DFT results

compound, case, method, remark, result
"monoclinic HfO2, space group P21/c, with Gd on 3.12% and Ta on 3.12% of cation sites", "0 GPa, Hf30GdTaO64 quasirandom supercell, single configuration", r2SCAN+rVV10, -, mean qB(Gd) 2.19 e; mean qB(Hf) 2.72 e; mean qB(Ta) 3.04 e; mean qB(O) -1.36 e
tetragonal HfO2 (P42/nmc) whose cation sites are 12.5% Gd and 6.25% Ce and whose O sites are 3.12% vacant for charge compensation, "0 GPa, Hf26Gd4Ce2O62 quasirandom supercell, single configuration", r2SCAN+rVV10, "the tetragonal cell is distorted, and is tetragonal only on average", mean qB(Gd) 2.22 e; mean qB(Hf) 2.73 e; mean qB(Ce) 2.41 e; mean qB(O) -1.36 e
"gadolinium and titanium co-doped monoclinic ZrO2 (P21/c) on 12.5% and 6.25% of cation sites respectively, with 3.12% of O sites vacant for charge compensation", "0 GPa, Zr26Gd4Ti2O62 quasirandom supercell, single configuration", r2SCAN+rVV10, -, mean qB(Gd) 2.20 e; mean qB(Zr) 2.67 e; mean qB(Ti) 2.32 e; mean qB(O) -1.34 e
antipolar orthorhombic (Pbca) Hf0.5Zr0.5O2 with Gd on 18.8% of the cation sites and compensating vacancies on 4.69% of the O sites, "stress-free, one quasi-random Hf13Zr13Gd6O61 cell", r2SCAN+rVV10, the antipolar phase is strongly distorted; a more distorted form of the stress-free antipolar phase is lower, mean qB(Gd) 2.21 e; mean qB(Hf) 2.72 e; mean qB(Zr) 2.68 e; mean qB(O) -1.37 e